{"formula": "SrPtZn", "sg": "P-62m", "case": "(10-10) surface, 12.5 Å film", "xc": "DFT (r2SCAN)", "work function Φ [eV]": 2.28}
{"formula": "H2MnPCO6", "sg": "C2/m", "case": "Pt substituting for Mn, 1 in 4", "xc": "DFT (r2SCAN)", "computed largest gap near EF [eV]": 1.623, "computed HOMO-LUMO energy gap ΔEHL [eV]": 1.623}